{"compound": "(110)-oriented tetragonal RhPdZnAl surface", "space_group": "P4mm", "system": "4.3 Å film", "method": "HSE12s", "computed energy band gap [eV]": 0.00}
{"compound": "Cd5S2Se2Te", "space_group": "Cm", "method": "DFT (PBEsol)", "computed energy band gap [eV]": 0.30}
{"compound": "hexagonal Gd3Ag3SiGe2", "space_group": "P-6", "method": "HSE06 hybrid DFT", "computed energy band gap [eV]": 0.00}
{"compound": "SnO2", "space_group": "Pnma", "method": "HSE06 hybrid DFT", "computed energy band gap [eV]": 2.68, "experimental value": "SnO2 (phase not stated): band gap = 3.5 eV (before swift heavy ion irradiation)"}
{"compound": "monoclinic CrFe5Ni6", "space_group": "C2/m", "method": "HISS", "computed energy band gap [eV]": 0.00}
{"compound": "Pt4SnGe3Se4", "space_group": "P1", "method": "HSE06 hybrid DFT", "computed energy band gap [eV]": 0.76}
{"compound": "HfPtNiIn", "space_group": "F-43m", "system": "(110) surface, 4.5 Å film", "method": "HISS+SOC", "computed energy band gap [eV]": 0.00}
{"compound": "(100)-oriented monoclinic Zr2CoNi surface", "space_group": "P2_1/m", "system": "9.8 Å film", "method": "r2SCAN meta-GGA", "computed energy band gap [eV]": 0.00}